Calculations on one He atom on free-standing pristine monolayer 1H-MoTe2 (in its physisorption well) with r²SCAN+rVV10 yield a calculated HOMO–LUMO gap at the Γ point in a periodic sheet of 63 atoms of 1.16 eV.
With r2SCAN meta-GGA, we obtain for Cd substituting for Ti at the (11-21)[1-100] symmetric tilt grain boundary in hcp Ti (one Cd atom per 0.25 nm² of GB area, tension normal to the GB at 0 K, lateral lattice parameters fixed, 36-site bicrystal, minimum width 5.1 Å, GB spacing 13 Å) (remark: a lower structure of the boundary may exist; the cell's two boundaries interact; the boundary hardly binds this guest, so it's unlikely to reach this coverage; a lower magnetic state may have been missed) a mean in-plane stress at the peak normal stress, tension positive of 8.8 GPa and a tangential stress on the boundary plane at the peak normal stress of 0.2 GPa.
With HSE06 hybrid DFT, we obtain for Ga on In's site next to interstitial O in bixbyite In2O3 (Ia-3) (charge +1, spin 1/2, on the In site with 6 O at a mean 2.19 Å, about C1 symmetry, nucleus: O with 1 O at 1.32 Å and 2 In at 2.23 Å, 1.32 Å from the atom with the most spin) a p contribution to the site's PAW-sphere spin magnetisation of 0.297 electrons.
Calculations on Ca on Al's site next to interstitial Cu in alpha-Al2O3 (R-3c) (charge -1, spin 1/2, about C3 symmetry, nucleus: Cu with 6 O at 2.10 to 2.24 Å and 1 Al at 2.14 Å, part of the defect, 2.14 Å from the atom with the most spin) with PBEsol on HSE06 geometries (remark: transition-metal guests' couplings missed their lab check; this charge is never the stable one; much of the isotropic part may be the PAW potential's error; the orbital term is left out, and may be large) yield an isotropic hyperfine coupling constant a_iso for ⁶³Cu of 1871 MHz.
Calculations on the complex formed by an As atom occupying a N lattice site and a Fe atom occupying a Ga lattice site in GaN (charge +2, spin 5/2, about Cs symmetry, nucleus: As with 1 Fe at 2.32 Å and 3 Ga at 2.35 to 2.42 Å, part of the defect, 2.32 Å from the atom with the most spin) with DD-PBE0 on HSE06 geometries (remark: a state with opposed spins is lower; not HSE06's ground state; the isotropic part lacks core polarization) yield an isotropic hyperfine coupling to arsenic-75 of 3.18 MHz and a ⁷⁵As anisotropic HFCC (A∥ − A_iso)/2 of 37.6 MHz.
With DFT-LDA, we obtain for the Ruddlesden-Popper form of Ca5Ti4O13 (fully relaxed) (remark: not checked against measurements) an energy change on forming from 4 perovskite CaTiO3 + 1 rock-salt CaO of 145.1 meV per formula unit.
With r2SCAN meta-GGA, we obtain for F diffusion along the Σ13 (510)[001] symmetric tilt grain boundary in bcc Mo (remark: this method missed its lab check) a Q = E_f + E_m along [001] (E_f = 0 if no defect must form) of 0.51 eV, a Q = E_f + E_m along [1-50] (E_f = 0 if no defect must form) of 2.97 eV, a minimum activation energy over directions, referenced to bulk diffusion of -0.06 eV and a difference between grain-boundary and bulk activation energies plus segregation energy (lowest-barrier direction) of -3.01 eV.
Calculations on polar orthorhombic (Pca21) Hf0.5Zr0.5O2 with La on 6.25% of the cation sites and Ta on 6.25% of the cation sites (clamped to the polar phase's (001) plane at -2% biaxial strain, in its own lowest orientation, one quasi-random Hf14Zr14La2Ta2O64 cell) with r²SCAN+rVV10 (remark: not checked against measurements) yield a shortest lattice parameter of the pseudocubic cell of 4.977 Å, an intermediate pseudocubic lattice constant of 5.167 Å and a longest pseudocubic lattice constant of 5.294 Å.
With optB88-vdW//rev-vdW-DF2, we obtain for the reaction Ti(CH3CH(CH3)O)4(g) + 4 SiH2I2(g) → TiSi2(s) + 2 SiI4(g) + 4 CH3C(CH3)O(g) + 6 H2(g) (remark: this method missed its lab check, putting depositions too far uphill) a reaction energy (electronic) of 5.74 eV, a ΔG_rxn (200 °C, each gas at 1 bar) of 0.58 eV, a ΔG_rxn (300 °C, each gas at 1 bar) of -0.33 eV and a ΔG_rxn (400 °C, each gas at 1 bar) of -1.24 eV.
Calculations on the gas-phase ion-pair formation e⁻ + S(OiPr)2 → S(OiPr)⁻ + OiPr⁺ (rearranged) + e⁻ with B2GP-PLYP-D3(BJ)//ωB97X-D3(BJ) (remark: not checked against measurements) yield a thermochemical onset at 0 K of 6.75 eV.
Calculations on the aqueous SiF3-CH2SiH3 + H3PO4 reaction (Si-C cleavage, SiC or SiCO cluster model) (3 extra explicit H2O, [etchant] = 1 M, associative pathway) with r²SCAN-D4/SMD//B3LYP-D4 (remark: this method missed its lab check) yield a Gibbs free energy of association of the separated reactants into the reactant complex at 25 °C of 29.3 kJ mol⁻¹, a Gibbs energy of the first transition state relative to the separated reactants (2 Si-O bonds form, 25 °C) of 77.3 kJ/mol, a free energy of the adduct intermediate relative to the isolated reactants at 25 °C of 53.8 kJ mol⁻¹, a Gibbs free energy change ΔG on going from the separated reactants to the second TS (Si–C scission and hydrogen transfer) at 25 °C of 133.7 kJ mol⁻¹ and a ΔG(separated reactants → product complex) at 25 °C of -64.2 kJ mol⁻¹.
With DD-RSH-CAM, we obtain for a Br atom occupying an O lattice site in rhombohedral BaTiO3 (remark: this method missed its lab check on levels) a full width at half maximum of the emission band at room temperature for hole capture at charge 0 of 0.79 eV.
With r2SCAN meta-GGA, we obtain for an O atom (bonded to 1 In, 2 Ga and 1 Zn; 2.81 Å from the defect) at an O vacancy holding one H (charge -1; as H on metal; the missing O was bonded to 2 Ga and 1 Zn; nearest metals Ga at 1.6 Å, Zn at 1.7 Å, Ga at 1.9 Å, Ga at 2.9 Å and Zn at 3.4 Å) in amorphous In-Ga-Zn oxide (In:Ga:Zn = 1:3:2) (remark: such values missed their lab check; a learned potential made the glass; it may ionize in a larger cell; metals trap two of the electrons, and in HSE06 such forms are almost never as stable as charge +1) a C_Q(¹⁷O) of 1.69 MHz and a quadrupolar asymmetry of 0.47.
Calculations on ZrO2:Ti (Pca2₁, Ti on 12.5% of cation sites) ((111) thin film, in-plane biaxial strain -2%, one Zr28Ti4O64 quasirandom supercell, homogeneous ferroelectric switching along the Pbcm path in which O²⁻ penetrates the cation planes) with r2SCAN meta-GGA (remark: not checked against measurements) yield a ferroelectric switching barrier of 96.5 meV per formula unit, an energy of the switched state referenced to the as-built state, dopants staying on the same sites of -6.0 meV per formula unit and a P_s = ΔP/2 along the c axis of 68.8 μC/cm2.
With RPBE on r²SCAN geometries, we obtain for K diffusion by exchange with a vacancy in IrAl (No. 221) (substitutional on the Al site, paired with V_Al) (remark: not checked against measurements; may not be converged with the cell's size) an E_b(solute–vacancy), with E_b > 0 for attraction of -0.28 eV.
Calculations on a Ga atom (with a share of the trapped electrons; neighbours O at 1.87, 1.90 and 1.99 Å; nearest metal Ga at 2.46 Å; 4.18 Å from the defect) at interstitial H (charge -1; as a hydroxyl; nearest metals Zn at 2.4 Å, Zn at 2.5 Å, Ga at 2.6 Å, Ga at 2.8 Å and Zn at 3.0 Å) in amorphous GaZnO_x (Ga/Zn = 1/1) with r²SCAN ΔSCF (remark: not checked against measurements; a learned potential made the glass; metals trap two of the electrons; includes a lasting rearrangement of the glass; without the cell's charged background, about 0.2 eV higher per unit of positive charge) yield a Ga 2p chemical shift in binding energy, referenced to the average of all Ga sites in the defect-free film of -0.58 eV.
Calculations on the reaction NiCp(NO)* → Ni(NO)* + (Cp)* on Ni-terminated δ-Ni2Si(100) (axes b < a < c) precovered with 13.4 Si per nm² (1.05 nm² of surface per periodic cell) with harmonic transition-state theory on optB88-vdW//rev-vdW-DF2 (remark: the same calculation in rev-vdW-DF2 missed its lab check on clean surfaces' barriers; an adsorbed state may be short-lived; the barrier may be too high, as the path starts above the reactants' lowest state; the surface itself rearranges; DFT didn't follow the whole path; may be too fast, as any rise to the separated fragments isn't counted) yield a 200 °C forward rate constant, log10(k/s⁻¹) of -3.3, a 300 °C forward rate constant, log10(k/s⁻¹) of -0.4 and a 400 °C forward rate constant, log10(k/s⁻¹) of 1.6.
Calculations on C2H2* → CHC* + H* on Ru/Si-terminated CsCl-type RuSi(110) with 14.4 Si/nm² preadsorbed (0.97 nm² of surface per periodic cell) with harmonic transition-state theory on rev-vdW-DF2 (remark: this method missed its lab check on clean surfaces' barriers; the barrier may be too high, as the path starts above the reactants' lowest state; the surface itself rearranges; the barrier may be too low, as DFT didn't follow the whole path) yield a reactive sticking coefficient at 300 °C (log10) of 0.0.
Calculations on Be/Zr co-substituted GaN in the layered hexagonal phase, kept flat, with cation-site fractions of 25% and 25%, respectively (fully relaxed, single Ga24Be12Zr12N48 SQS) with r²SCAN+rVV10 yield an average Bader charge of Ga of 1.66 e, an average Bader charge of Be of 1.73 e, an average Bader charge of Zr of 2.31 e and an average Bader charge of N of -1.84 e.
Calculations on a gain peak (mostly the O-H stretch of hydrogen-bonded OH bonded to Si; the 2nd highest in wavenumber of 3 such) in the infrared difference spectrum (after less before, reacting groups only, field normal to the surface, 20 cm-1 line width) of the step O-H* + Si(nPr)(OMe)3 → O-Si(OMe)3* + C3H8 on Q³ α-cristobalite SiO2(101) surface (4.9 SiOH nm⁻²) (cell covering 1.6 square nanometres) with r²SCAN+rVV10 (remark: not checked against measurements; the product may have lower forms) yield an IR intensity increase ΔI per cell, as one line of the same peak height of 120 km/mol.
Calculations on the reaction Ru(cymene)(chd)* + O* → Ru(cyclo[C(CH(CH3)2)CHCHC(CH2)CHCH])(chd)* + OH* on Ru(0001) precovered with 5.0 O per nm² (1.59 nm² cell, chd: 1,3-cyclohexadiene, cymene: p-cymene) with rev-vdW-DF2 (remark: this method missed its lab check on clean surfaces' barriers) yield an E_a relative to separately adsorbed reactants of 1.32 eV.
With r2SCAN meta-GGA, we obtain for PtSi (No. 62) (MnP structure with b < a < c, under uniaxial tensile stress in the [010] direction) (remark: in r2SCAN the structure is unstable, or nearly so, even before it's strained) a Pt-Si bond length (most elongated bond of this type) under a tensile strain of 12.5% of 2.839 Å, a Pt-Si bond length (most elongated bond of this type) under a tensile strain of 15% of 2.902 Å, a Pt-Si bond length (most elongated bond of this type) under a tensile strain of 16.2% of 2.936 Å and a Pt-Si bond length (most elongated bond of this type) under a tensile strain of 17.5% of 2.996 Å.
With a mean-field microkinetic model on rev-vdW-DF2 (worse than guessing on published processes), we obtain for thermal Mo(PF3)6/SiCl4/H2 ALD of MoSi2 on tetragonal MoSi2(110) with Mo/Si termination (doses: 10 Pa for 2 s then 100 Pa for 10 s then 100 Pa for 10 s, with 5 s purges) (remark: this model missed its lab check; some by-products' volatility is assumed; no growth of MoSi2; that may be false, as this functional puts deposition too far uphill) a net Mo deposition per ALD cycle at 100 °C of 0.00 atoms/nm², a net Si deposition per ALD cycle at 100 °C of 0.00 atoms/nm², a net Mo deposition per ALD cycle at 200 °C of 0.00 atoms/nm², a net Si deposition per ALD cycle at 200 °C of 0.00 atoms/nm², a net Mo deposition per ALD cycle at 300 °C of 0.00 atoms/nm² and a net Si deposition per ALD cycle at 300 °C of 0.00 atoms/nm².
Calculations on an O atom (bonded to 2 In and 2 Zn; 2.59 Å from the defect) at an O vacancy (charge 0; the missing O was bonded to 2 In and 2 Zn; nearest metals In at 1.6 Å, In at 1.8 Å, Zn at 2.3 Å, Zn at 2.5 Å and Zn at 3.2 Å) in In-Ga-Zn oxide (amorphous, 3:1:1 metal atomic ratio) with LAK on r²SCAN geometries (remark: such values missed their lab check; a learned potential made the glass; includes a lasting rearrangement of the glass) yield a C_Q(¹⁷O) of -1.87 MHz.
Calculations on the recoil ejection of Br from the surface of initially clean Al(110) with 1.1 Br atoms added per nm² (kick along the outward normal to the Br atom, which has 1 Br-Al bond to the surface and is outermost, 0.90 nm² cell at 0 K, one trajectory after a recoil of 3.392 eV, the departing fragment being the kicked atoms with any ligands that hung on them, less any that have broken away) with r²SCAN molecular dynamics yield a spin moment integrated in the departing fragment's atomic spheres at 21.43 fs of 0.00 μ_B, a spin moment integrated in the departing fragment's atomic spheres at 40.32 fs of 0.00 μ_B, a spin moment integrated in the departing fragment's atomic spheres at 67.59 fs of 0.00 μ_B, a spin moment integrated in the departing fragment's atomic spheres at 121.31 fs of 0.00 μ_B, a spin moment integrated in the departing fragment's atomic spheres at 156.3 fs of 0.00 μ_B and a spin moment integrated in the departing fragment's atomic spheres at 210.84 fs of 0.00 μ_B.
Calculations on a bilayer of BiTeCl (Te-Bi-Cl from the bottom) with its upper layer shifted 1/6 of the cell's long diagonal from AbC CbA stacking (sites lettered from the bottom, anions in capitals, AbC AcB is at 1/3) with r²SCAN+rVV10 (remark: not checked against measurements) yield a relative energy ΔE (reference: AbC AcB stacking) of 54.53 meV per unit cell, a spacing of the atomic planes bounding the van der Waals gap of 3.565 Å and a potential step (top vacuum minus bottom vacuum) of -1952.1 mV.
Calculations on F_O in low-density a-InGaZnO4 (5.24 g/cm³) (O site, originally CN = 3 with r(O–Zn) = 1.86, 1.89 Å and r(O–In) = 2.05 Å) with HISS (remark: a learned potential made the glass; not checked against measurements; one site in one model) yield a Fermi level, counted upwards from the conduction band minimum, at which the ion takes two electrons and parts into a neutral O vacancy and a distant ion (charge +1) of 0.04 eV.
Calculations on the reaction Rh(EtCp)(cod)* → Rh(cod)* + (EtCp)* on Rh(211) precovered with 7.9 O per nm² (1.78 nm² cell, cod: 1,5-cyclooctadiene) with harmonic transition-state theory on optB88-vdW//rev-vdW-DF2 (remark: the same calculation in rev-vdW-DF2 missed its lab check on clean surfaces' barriers; may be too fast, as any rise to the separated fragments isn't counted) yield a 200 °C forward rate constant, log10(k/s⁻¹) of 2.9, a 300 °C forward rate constant, log10(k/s⁻¹) of 4.7 and a 400 °C forward rate constant, log10(k/s⁻¹) of 5.9.
Calculations on the cluster-model (Si10, H-capped, (111)-like) corner SiF-Si bond under oxidation by ClO⁻ in aqueous solution (multistep oxidation in 1 M etchant with 3 extra explicit solvent waters) with r²SCAN-D4/SMD//B3LYP-D4 (remark: this method missed its lab check; the vibrations don't confirm a saddle) yield a free energy of the Si–O bond-forming transition state TS1 relative to the isolated reactants at 25 °C of 42.7 kJ mol⁻¹.
With ωB97M-V//ωB97X-D3(BJ), we obtain for the gas-phase reaction between SiH2Cl2 and GeH2 yielding the insertion product GeH3SiHCl2 a ratio of the Eckart tunneling-corrected to the uncorrected rate constant for the highest TS at 100 °C of 1, a ratio of the Eckart tunneling-corrected to the uncorrected rate constant for the highest TS at 200 °C of 1, a ratio of the Eckart tunneling-corrected to the uncorrected rate constant for the highest TS at 300 °C of 1 and a ratio of the Eckart tunneling-corrected to the uncorrected rate constant for the highest TS at 400 °C of 1.
With HISS, we obtain for an O vacancy with added 2 F near the interface of SiO2 on the polar faces of 4H-SiC (a-SiO2, 0.7 Å from interface 2 with the C-terminated (000-1) face of 4H-SiC) (remark: one site in one model; not checked against measurements) a passivation energy (negative if exothermic) relative to molecular F2, for E_F at the 4H-SiC mid-gap of -7.42 eV and a passivation reaction energy (negative if exothermic) from 2 HF, releasing H2 (Fermi level at mid-gap of 4H-SiC) of -1.34 eV.
Calculations on a Ru interstitial defect in stibnite Sb2S3 with HSE06 hybrid DFT (remark: a lower state may be missing; less sure for a partly filled d or f shell; this method missed its lab check) yield a (3+/2+) thermodynamic transition level above the valence band edge of 0.48 eV, a (3+/2+) thermodynamic transition level below the conduction band edge of 1.36 eV, a (2+/2−) thermodynamic transition level above the valence band edge of 1.25 eV, a (2+/2−) thermodynamic transition level below the conduction band edge of 0.59 eV, a (2−/4−) thermodynamic transition level above the valence band edge of 1.40 eV and a (2−/4−) thermodynamic transition level below the conduction band edge of 0.44 eV.